Calculated properties

With r2SCAN meta-GGA, we obtain for Mn₃Ir₂Au (P4/mmm, No. 123) a formation enthalpy of -0.43 eV/atom.

Calculations on Hf2Ta2O9 (P-1) with HSE06 hybrid DFT yield a formation enthalpy of -3.23 eV/atom.